DFT results

At the revPBE+D3(BJ) level, Ba$_2$PSbTe$_6$ in Fm$\bar{3}$m, No. 225 (remark: doubtful: it includes the strain energy of another functional's geometry) shows a heat of formation of -0.5 eV per atom. At the PBE level, In$_8$AuCuMn$_2$ in P422, No. 89 shows a heat of formation of 0.0 eV per atom. At the PET-OMAD-S (machine-learned potential) level, Ta$_3$Ge$_2$Si in P$\bar{3}$m1, No. 164 shows a heat of formation of 0.0 eV per atom. At the PBE level, AlGaNP in Pm, No. 6 (remark: doubtful: it includes the strain energy of another functional's geometry) shows a heat of formation of -0.4 eV per atom. At the PBE level, ordered Sn$_{0.25}$Si$_{0.75}$O$_2$ in P$\bar{4}$, No. 81 shows a heat of formation of -2.4 eV per atom. According to rev-vdW-DF2, NbReSTe3 in P3m1 has a heat of formation of -0.2 eV per atom. At the rVV10 level, PtMoS$_4$ in P$\bar{3}$m1, No. 164 (remark: doubtful: it includes the strain energy of another functional's geometry) shows a heat of formation of -0.4 eV per atom. According to PBEsol, NiFeSbI in P3m1, No. 156 has a heat of formation of 0.1 eV per atom. At the LDA level, MoTaSe$_4$ in P$\bar{6}$m2, No. 187 (remark: doubtful: it includes the strain energy of another functional's geometry) shows a heat of formation of -0.8 eV per atom. At the PBE+U level, V$_2$TiNa$_6$F$_{18}$ in P$\bar{3}$m1, No. 164 shows a heat of formation of -3.2 eV per atom. According to PBEsol, Al$_2$CoNi in P4/mmm, No. 123 has a heat of formation of -0.6 eV per atom. According to PBEsol, PbSrS$_3$ in R3m, No. 160 has a heat of formation of -0.8 eV per atom. At the MACE-MPA-0 (machine-learned potential) level, ordered CoGa$_{0.5}$Al$_{0.5}$ in P4/mmm, No. 123 shows a heat of formation of -0.5 eV per atom. According to PET-OMAD-S (machine-learned potential), AuBiS2 in P3m1 has a heat of formation of 0.0 eV per atom. At the PBEsol level, Mn3Co2NiSi6 in Cmmm shows a heat of formation of -0.4 eV per atom. At the PBEsol level, Ag4AuNiSn2 in P-4m2 shows a heat of formation of 0.0 eV per atom. At the MACE-MPA-0 (machine-learned potential) level, Al$_3$Ga$_2$YN$_6$ in P3m1, No. 156 shows a heat of formation of -1.0 eV per atom. At the PBE level, Cr$_2$SrP$_2$ in Cccm, No. 66 shows a heat of formation of -0.3 eV per atom. According to PBE, InB2As2P in P3m1 (remark: doubtful: it includes the strain energy of another functional's geometry) has a heat of formation of 0.0 eV per atom. At the MACE-MPA-0+D3(BJ) (machine-learned potential) level, ordered Ga$_{0.5}$Al$_{0.5}$P in Cm, No. 8 (Cm chemical order, 44% hetero-pairs) shows a heat of formation of -0.5 eV per atom. At the PBEsol level, SnAl$_3$La$_2$ in Pmm2, No. 25 shows a heat of formation of -0.6 eV per atom. At the LDA level, TaScSr$_2$O$_6$ in P4/mmm, No. 123 (remark: doubtful: it includes the strain energy of another functional's geometry) shows a heat of formation of -3.7 eV per atom. At the PET-MAD-S 1.6 (machine-learned potential) level, PdLiKBr$_4$ in Pmmm, No. 47 shows a heat of formation of -1.3 eV per atom. According to rVV10, SnTaSe$_3$Te in P3m1, No. 156 has a heat of formation of -0.3 eV per atom.